compound  case  method  remark  initial-state In 1s binding-energy shift (relative to its element's mean in the defect-free film) [eV]  initial-state In 1s binding-energy shift (relative to the same atom without the defect) [eV]
amorphous In-Ga-Zn oxide (In:Ga:Zn = 1:2:1)  In atom (bonded to 5 O; to 6 O without the defect; 2.63 Å from the defect) at an O vacancy (charge +2; the missing O was bonded to 1 In, 1 Ga and 2 Zn; nearest metals Ga at 2.5 Å, In at 2.6 Å, Zn at 2.6 Å, Zn at 3.4 Å and Ga at 3.5 Å)  DFT-r2SCAN  not checked against measurements; a learned potential made the glass; without the cell's charged background, about 0.2 eV higher per unit of positive charge; with the core hole its sign may differ  0.39  0.28
amorphous 3:2:1 indium-gallium-zinc oxide  In atom (bonded to 5 O; 2.83 Å from the defect) at interstitial H (charge -1; as H on metal; nearest metals Zn at 1.6 Å, In at 1.9 Å, In at 2.8 Å, Ga at 3.1 Å and In at 3.4 Å)  DFT-r2SCAN  not checked against measurements; a learned potential made the glass; usually not the lowest form at this charge; includes a lasting rearrangement of the glass; without the cell's charged background, about 0.2 eV higher per unit of positive charge; with the core hole its sign may differ  0.00  0.40
amorphous In-Ga-Zn oxide (In:Ga:Zn = 4:1:1)  In atom (bonded to 6 O; to 7 O without the defect; 2.30 Å from the defect) at an O vacancy (charge +2; the missing O was bonded to 2 In and 1 Ga; nearest metals Ga at 2.2 Å, In at 2.3 Å, In at 2.4 Å, Zn at 3.0 Å and In at 3.0 Å)  DFT-r2SCAN  not checked against measurements; a learned potential made the glass; includes a lasting rearrangement of the glass; without the cell's charged background, about 0.2 eV higher per unit of positive charge; with the core hole its sign may differ  0.05  0.01
amorphous 5:1:3 indium-gallium-zinc oxide  In atom (neighbours O at 2.04, 2.07, 2.08, 2.29 and 2.35 Å; nearest metal Zn at 3.09 Å; 2.56 Å from the defect) at an O vacancy (charge +2; the missing O was bonded to 2 In and 2 Zn; nearest metals In at 2.1 Å, Zn at 2.4 Å, In at 2.6 Å, Zn at 2.8 Å and Zn at 2.8 Å)  DFT-r2SCAN  not checked against measurements; a learned potential made the glass; includes a lasting rearrangement of the glass; without the cell's charged background, about 0.2 eV higher per unit of positive charge; with the core hole its sign may differ  -0.01  0.40
amorphous In-Ga oxide (In:Ga = 1:1)  In atom (with a share of the trapped electrons; neighbours O at 2.04, 2.17, 2.22 and 2.44 Å; nearest metal Ga at 2.79 Å; 1.78 Å from the defect) at an O vacancy with one H 4.3 Å away (charge -1; as H on metal; the missing O was bonded to 1 In and 2 Ga; the metals nearest to the vacant site are Ga at 1.6 Å, Ga at 1.7 Å, In at 1.8 Å, Ga at 2.7 Å and Ga at 4.2 Å)  DFT-r2SCAN  not checked against measurements; a learned potential made the glass; metals trap two of the electrons, and in HSE06 such forms are almost never as stable as charge +1; without the cell's charged background, about 0.2 eV higher per unit of positive charge; with the core hole its sign may differ  0.08  0.09
amorphous indium-gallium oxide (2:1 In:Ga)  In atom (neighbours O at 2.06, 2.08, 2.10, 2.18 and 2.18 Å; nearest metal Ga at 3.01 Å; 3.03 Å from the defect) at interstitial H (charge +1; as a hydroxyl; nearest metals In at 2.5 Å, In at 2.6 Å, In at 2.8 Å, Ga at 2.9 Å and In at 3.0 Å)  DFT-r2SCAN  not checked against measurements; a learned potential made the glass; includes a lasting rearrangement of the glass; without the cell's charged background, about 0.2 eV higher per unit of positive charge; with the core hole its sign may differ  -0.30  0.16
amorphous 2:1:2 indium-gallium-zinc oxide  In atom (bonded to 5 O; 3.63 Å from the defect) at interstitial H (charge -1; as a hydroxyl; nearest metals In at 2.6 Å, Zn at 2.6 Å, Zn at 2.6 Å, In at 2.7 Å and In at 2.8 Å)  DFT-r2SCAN  not checked against measurements; a learned potential made the glass; it may ionize in a larger cell; metals trap two of the electrons, and in HSE06 such forms are almost never as stable as charge +1; without the cell's charged background, about 0.2 eV higher per unit of positive charge; with the core hole its sign may differ  0.00  -0.02
amorphous In-Zn oxide (In:Zn = 5:1)  In atom (bonded to 6 O; to 5 O without the defect; 2.70 Å from the defect) at interstitial H (charge -1; as a hydroxyl; nearest metals In at 2.4 Å, In at 2.7 Å, In at 2.8 Å, In at 2.8 Å and Zn at 3.2 Å)  DFT-r2SCAN  not checked against measurements; a learned potential made the glass; it may ionize in a larger cell; metals trap two of the electrons, and in HSE06 such forms are almost never as stable as charge +1; includes a lasting rearrangement of the glass; without the cell's charged background, about 0.2 eV higher per unit of positive charge; with the core hole its sign may differ  0.34  0.06